DFT results

| Formula | Symmetry | System | Functional | Remark | Electron effective mass [electron masses] |
|---|---|---|---|---|---|
| ZrSnSSe₃ | P3m1, #156 | (0001) plane strained biaxially by +2.4% | r²SCAN+rVV10 | - | 0.45 |
| Mg₃AsH₃ | Pm-3m, #221 | - | DFT-PBEsol | - | 0.25 |
| YCl3 | P63/m | -2.4% uniaxial strain along [0001], other dimensions held | DFT-PBEsol | - | 1.13 |
| PbHgSeTe | P63mc | - | r²SCAN+D3(BJ) | - | 0.38 |
| trigonal Se | - | - | r²SCAN+D3(BJ) | - | 0.22 |
| ordered MoS₀.₅Te₁.₅ | Imm2, #44 | (010) plane strained biaxially by -1% | optB88-vdW | - | 0.68 |
| NaLiTaNbS6 | R3 | - | DFT-PBE | - | 0.53 |
| W2MoO9 | Cmmm | +1.5% shear strain between [001] and [010] | DFT-PBEsol | doubtful: the gap is so narrow that the bands may be inverted | 0.22 |